Computed values

| Crystal | Symmetry | Method | Result |
|---|---|---|---|
| Zn3O2S | #143 | r2SCAN+rVV10 | atomic volume 14.1 A^3/atom |
| Mn2Cu(103) surface | #139 | r²SCAN | surface energy σ 1.98 J/m^2 |
| Sc4C3 | I4/mmm | r²SCAN | atomic volume 14.7 A^3/atom |
| ZnRh2SiS6 | P41212 | r2SCAN+rVV10 | D_calc 4.62 g cm⁻³; ΔE vs. competing phases -1 meV/atom; atomization energy per atom 4.41 eV/atom |
| NaBaOsReO6(110) surface | #216 | r²SCAN | surface energy σ 1.18 J/m^2 |
| Hg2XeF6 | Cmce | G₀W₀@r2SCAN | minimum direct gap from r²SCAN-based G₀W₀ 3.50 eV; difference between the direct and fundamental band gaps (G0W0 from r2SCAN) 0.00 eV |
| Cs3CoFe3O8 | #1 | r2SCAN+U | atomic volume 19.2 A^3/atom |
| CaPbMn2O6 | Pmc21 | r2SCAN+U | site magnetic moment (max.) 2.93 Bohr magnetons; μ_0M_s 0.63 T; abs((N_↑ − N_↓)/(N_↑ + N_↓)) at EF 100 %; energy gain of the FM state over the most stable alternative spin configuration 38 meV per magnetic atom |